At the vdW-DF2 level, SiHMe3 adsorbed on bare TiN(100) (associative (non-dissociative) adsorption at 0.86 nm⁻²) shows a d_min(H_ads-Ti_surf) of 2.15 Å.

At the PBE0-D3(BJ) on r2SCAN+rVV10 geometries level, one Ne atom in HfO2 in the amorphous state (at one supercell's bottleneck, with a closest Ne–O contact of 2.21 Å and its centre 1.56 Å from the nearest atom of the empty host) (remark: not checked against measurements; a learned potential made the glass; bonds of the glass change; the gas only turns or shifts at the saddle; a structure isn't fully relaxed) shows an ETS − E_min for diffusion (TS: highest point of the easiest path through the glass, min: lowest-energy site) of 2.14 eV.

According to r2SCAN+rVV10, tetragonal (P42/nmc) ZrO2 with La on 3.12% of the cation sites and F on 1.56% of the anion sites (stress-free, one quasi-random Zr31LaO63F cell) (remark: this method missed its lab check) has a mean static k value at fixed strain of 50.3, a smallest principal component of the clamped static dielectric tensor of 19.0, an intermediate principal value of the clamped static dielectric tensor of 65.7 and a largest principal static dielectric constant at fixed strain of 66.1.

At the r2SCAN-D4//ωB97X-D3(BJ) level, the product complex of the gas-phase abstraction RhCl3 + SiCl3 → RhCl2 + SiCl4 (doublet) (remark: not checked against measurements; a ground state's spin is unsure) shows an enthalpy relative to the separated reactants at 298 K of -250.2 kJ/mol.

At the r2SCAN level, a Zn atom (neighbours O at 1.92, 1.92 and 2.05 Å; H at 1.63 Å; nearest metal Zn at 2.60 Å; 1.63 Å from the defect) at an O vacancy holding one H (charge -1; as H on metal; the missing O was bonded to 4 Zn; nearest metals Zn at 1.6 Å, Zn at 1.8 Å, Zn at 1.9 Å, Zn at 2.1 Å and Zn at 2.9 Å) in gallium zinc oxide (amorphous, 1 Ga per 2 Zn) (remark: not checked against measurements; a learned potential made the glass; it may ionize in a larger cell; metals trap two of the electrons, and in HSE06 such forms are almost never as stable as charge +1; without the cell's charged background, about 0.2 eV higher per unit of positive charge; with the core hole its sign may differ) shows an initial-state Zn 1s core-level shift (CLS) from the mean Zn binding energy in the defect-free film of 0.33 eV and a Zn 1s binding energy shift in the initial-state approximation, relative to the same atom without the defect of 0.12 eV.

At the r2SCAN level, a chlorine substitutional on oxygen in trigonal lithium niobate shows a d_min(Cl–Li), q = 0 of 2.20 Å and an off-center displacement of Cl (charge state 0) of 0.30 Å.

At the rev-vdW-DF2 on r2SCAN+rVV10 geometries level, one Cu adatom on free-standing 1L 1H-MoS2 with one substitutional Nb (Nb_Mo) (remark: not checked against measurements) shows a barrier to cross the sheet from its landing position of 4.76 eV.

At the optB88-vdW//r2SCAN+rVV10 level, the reaction Mo(C6H6)2 → Mo(C6H6)* + C6H6 at a full inhibitor layer of acetic acid (bound by AcOH + OH* → C2H3O2* + H2O; 5.4 per nm²) on a-Al2O3 with a surface OH coverage of 7.2 per nm² (A = 1.11 nm² per cell) (remark: not checked against measurements; a structure isn't fully relaxed; one patch of a glass that a learned potential made; the reference layer relaxed to a lower form; the separated products may be too high; the slab has a lower form) shows a ΔEr for non-interacting reactants going to non-interacting products of 2.98 eV.

At the rev-vdW-DF2 level, loss of the cyclic CCHCHCHCH ligand from adsorbed Ni(cyclo-CCHCHCHCH) to the Ni(111) surface, leaving Ni* (remark: the saddle has no imaginary mode on a rigid slab) shows a length of the breaking Ni-C bond in the transition state of 3.09 Å, a net atomic Bader charges summed over the adsorbate in the transition state of -0.43 e and a ΔZPE‡ (forward) of -0.03 eV.

According to ωB97M-V//ωB97X-D3(BJ), TaCl2Br⁺ → TaCl2⁺ + Br (gas phase) (remark: not checked against measurements) has a 0 K dissociation energy of 4.30 eV.

At the r2SCAN level, tetragonal pentatungsten trisilicide [#140] (r²SCAN geometry) shows a ballistic conductance per unit area across the (001) plane of 0.428 ×10¹⁵ S/m², a ballistic conductance per unit area across the (100) plane of 0.495 ×10¹⁵ S/m², a ballistic conductance per unit area across the (110) plane of 0.474 ×10¹⁵ S/m², a ballistic conductance per unit area across the (101) plane of 0.456 ×10¹⁵ S/m² and a ballistic conductance per unit area across the (111) plane of 0.464 ×10¹⁵ S/m².

According to ωB97M-V//ωB97X-D3(BJ), the gas-phase dissociative ionization e⁻ + Hdmae → NMe2⁺ + CH2CH2OH + 2 e⁻ (parent molecule: 2-dimethylaminoethanol) (remark: a ground state's spin is unsure; the ion is taken intact, though it has a lower isomer) has a thermochemical threshold at 0 K of 12.21 eV.

According to B2GP-PLYP-D3(BJ)//ωB97X-D3(BJ), the gas-phase dissociative electron attachment e⁻ + TaCl3(NMe2) → TaCl3⁻ + NMe2 (remark: not checked against measurements; a ground state's spin is unsure) has a thermochemical threshold at 0 K of 2.71 eV.

According to PBE0-D3(BJ), the gas-phase reaction TiMe2 → TiMe + Me has a Ti-L bond length in the reactant (L = leaving ligand, bound through C) of 2.095 Å, a Wiberg-Mayer bond order to the leaving group (total) of 0.84, a compliance-based force constant of the bond that breaks of 171 N/m, an atoms-in-molecules (AIM) charge on the leaving ligand in the reactant of -0.58 e and a bond snapping energy (electronic, unrelaxed fragments) of 299 kJ/mol.

According to LDA, polar orthorhombic Hf0.5Zr0.5O2 (space group Pca2₁) ((111) epitaxial film, biaxial strain of 0%, alloy modelled by one Hf16Zr16O64 SQS, spatially uniform switching by oxygen transit through the metal planes, via Pbcm) (remark: not checked against measurements) has an energy barrier for polarization reversal of 154.0 meV per formula unit and a half the switched polarization along c of 66.8 μC/cm2.

At the ωB97M-V//ωB97X-D3(BJ) level, the formation of the IrF3⁺/O⁻ ion pair in electron collisions with free IrOF3 molecules (remark: not checked against measurements; unsure, as CCSD(T) disagrees; includes a large, rough spin-orbit shift; a ground state's spin is unsure) shows a thermochemical threshold at 0 K of 13.07 eV.

According to ωB97M-V//ωB97X-D3(BJ), gaseous CrI3 (name: chromium triiodide) has a proportion of I 5p character in the extra electron's orbital in the optimised anion structure of 50 %, a proportion of Cr 3d character in the extra electron's orbital in the optimised anion structure of 47 % and a root-mean-square radius of the excess electron's orbital at the optimized anion geometry of 2.1 Å.

At the r2SCAN+rVV10 level, zinc blende GaN co-doped with 16.7% Ca and 16.7% Si on the cation sites (zero stress, one Ga32Ca8Si8N48 special quasirandom structure (SQS)) (remark: not checked against measurements) shows an a-axis lattice parameter of 4.550 Å.

At the r2SCAN+rVV10 level, a polar Pca2_1 Hf0.5Zr0.5O2(001) slab between two VN(110) electrodes held at the same potential (8 cation planes thick, ordered alloy, rock-salt VN strained to fit the film, single domain, polarization counted from cubic fluorite) (remark: not checked against measurements) shows an electrode ε2 (lower principal value, matched to film, tensile +) of 4.5 % and a first principal strain ε1 of the electrode lattice-matched to the film (tension positive) of 6.4 %.

At the r2SCAN level, an H-occupied O vacancy in amorphous In-W oxide with In:W = 14:1 (In–H–In bridge in charge state -1, bonds of 1.76 and 2.29 Å, min. H···O separation 2.64 Å) (remark: a learned potential made the glass; this method's wavenumbers just missed their lab check) shows a highest H vibrational frequency in the harmonic approximation of 1673 cm-1 and a Bader net charge on hydrogen of -0.43 e.

At the r2SCAN+rVV10 level, CF2 on 1 ML H-capped Si(110) (one H atop each top Si) (associative (non-dissociative) adsorption at 0.80 nm⁻²) (remark: at best metastable, as a reacted form is lower in r2SCAN+rVV10; a bond of the surface opens) shows a substrate deformation energy E_def,sub of 2.75 eV, an E_def(adsorbate) of 0.06 eV, an adsorbate-surface interaction energy relative to the deformed fragments of -3.09 eV, an Ec^nl contribution to E_ads of -0.09 eV, a change in zero-point vibrational energy on adsorption of 0.08 eV and a highest-frequency harmonic mode of the adsorbate of 1275 cm-1.

According to optB88-vdW//rev-vdW-DF2, Ru(CH3C(CH)CHC(CH2)CH3) adsorbed on Ru(0001) (remark: the same calculation in rev-vdW-DF2 missed its lab check) has an E_f [reference phases: Ru(s), CH4(g), H2(g)] of 5.89 eV.

According to ωB97M-V//ωB97X-D3(BJ), gaseous TaS2 (name: tantalum disulfide) (remark: spin-contaminated) has a proportion of Ta 5d character in the extra electron's orbital in the optimised anion structure of 43 %, a proportion of Ta 6s character in the extra electron's orbital in the optimised anion structure of 43 %, a proportion of S 3p character in the extra electron's orbital in the optimised anion structure of 7 %, a weight of the relaxed anion's excess-electron orbital outside the span of the occupied free-atom shells of 7 % and a root-mean-square radius of the excess electron's orbital at the optimized anion geometry of 1.8 Å.

According to r2SCAN, molecular O2 at an interstitial site in a-InGaZnO4 (site beside a cavity, triplet O2 when q = 0, no metal–O bond at either end) (remark: a learned potential made the glass; not checked against measurements, and a related check on crystals missed; one site in one model; includes a lasting rearrangement of the glass) has a transition level ε(0/2-) measured down from the CBM of 0.43 eV and a transition level ε(0/-) measured down from the CBM of 0.75 eV.